Calculated properties

* ZrCuSiAs-type LaMnAsO (P4/nmm), at 4 GPa: DFT-HSE06 magnetic moment 0.0 μB per atom
* HgCdSeTe (P3m1, No. 156): PET-OMat-S (machine-learned potential) volume 34 Å³ per atom